* non-crystalline In-Zn oxide of metal composition In:Zn = 5:1, In atom (bonded to 6 O; 3.71 Å from the defect) at an O vacancy (charge +2; the missing O was bonded to 3 In; nearest metals In at 1.9 Å, In at 2.1 Å, In at 3.0 Å, In at 3.6 Å and In at 3.7 Å): DFT-r2SCAN (remark: not checked against measurements; a learned potential made the glass; includes a lasting rearrangement of the glass; without the cell's charged background, about 0.2 eV higher per unit of positive charge; with the core hole its sign may differ) initial-state In 1s binding-energy shift (relative to its element's mean in the defect-free film) 0.01 eV, initial-state In 1s binding-energy shift (relative to the same atom without the defect) 0.17 eV